{"formula": "reaction RuCp2(g) + 20 N2O(g) → Ru(s) + 10 CO2(g) + 5 H2(g) + 20 N2(g)", "xc": "ωB97M(2) with measured sublimation enthalpies", "remark": "the same calculation in ωB97M-V missed its lab check", "ΔrH(298 K) [eV]": -59.72}
{"formula": "reaction Mo(N(CH3)2)4(g) + 3 Zn(C2H5)2(g) → Mo(s) + 3 Zn(g) + HN(CH3)2(g) + 15/2 C2H4(g) + 3 HCN(g) + 7 H2(g)", "xc": "CCSD(T) with measured sublimation enthalpies", "ΔrH(298 K) [eV]": 9.81}
{"formula": "reaction Rh(EtCp)(chd)(g) + 26 H2O(g) → Rh(s) + 13 CO2(g) + 69/2 H2(g)", "case": "chd: 1,3-cyclohexadiene", "xc": "ωB97M(2) with measured sublimation enthalpies", "remark": "the same calculation in ωB97M-V missed its lab check", "ΔrH(298 K) [eV]": 10.37}
{"formula": "the reaction TiI4(g) + 4 SiH4(g) → TiSi2(s) + 2 SiI2(g) + 8 H2(g)", "xc": "ωB97M(2) with measured sublimation enthalpies and rev-vdW-DF2's formation energy of the solid", "remark": "the same calculation in ωB97M-V missed its lab check", "ΔrH(298 K) [eV]": 2.41}
{"formula": "the reaction Ir(acac)(CO)2(g) + 6 HCOOH(g) → Ir(s) + 13 CO(g) + 13/2 H2(g) + 3 H2O(g)", "case": "acac: acetylacetonate", "xc": "CCSD(T) with measured sublimation enthalpies", "ΔrH(298 K) [eV]": 7.82}
{"formula": "the reaction Ni(PF3)4(g) + 2 SiH2Cl2(g) → NiSi2(s) + 4 PF3(g) + 4 HCl(g)", "xc": "ωB97M(2) with measured sublimation enthalpies and rev-vdW-DF2's formation energy of the solid", "remark": "the same calculation in ωB97M-V missed its lab check", "ΔrH(298 K) [eV]": 5.45}
{"formula": "the reaction Mo(C6H6)2(g) + Si2Cl6(g) + 3 H2(g) → MoSi2(s) + 2 C6H6(g) + 6 HCl(g)", "xc": "ωB97M-V with measured sublimation enthalpies and rev-vdW-DF2's formation energy of the solid", "remark": "this method missed its lab check", "ΔrH(298 K) [eV]": 0.80}